First-principles data

1. 27R-SiC, point defect P$_\text{C}$, site 3a at 0 0 0.25, in the growth that favours it most: r2SCAN with HSE06 band edges formation energy with Fermi level at valence band top (charge +1) 0.07 eV, formation energy with Fermi level at valence band top (charge 0) 2.94 eV
2. Br3 Li6 N1 (space group Ibca), point defect N$_\text{Br}$, site 8e at 0 0.25 0.14, in the growth that favours it most: r2SCAN with HSE06 band edges (remark: further charges may be stable) formation energy with Fermi level at valence band top (charge 0) 3.54 eV, formation energy with Fermi level at valence band top (charge -1) 4.58 eV, formation energy with Fermi level at valence band top (charge -2) 7.01 eV